Simulation summary

Task: estimate the r2SCAN+rVV10 result for the reaction O-H* + Ru(dmbd)(CO)3 → O-Ru(CO)3(dmbd·H)* (Ru(dmbd)(CO)3 = tricarbonyl(2,3-dimethylbutadiene)ruthenium) at a full inhibitor layer of acetic acid (bound by AcOH + OH* → C2H3O2* + H2O; 3.4 per nm²) on amorphous SiO2 with 4.1 OH per nm² (1.45 nm² cell) (remark: one patch of a glass that a learned potential made; the slab has a lower form).
Answer: reacting H···C separation at the transition state 1.45 Å, reacting Ru···O separation at the transition state 2.28 Å, reacting O···H separation at the transition state 1.24 Å and reacting Ru···C separation at the transition state 2.27 Å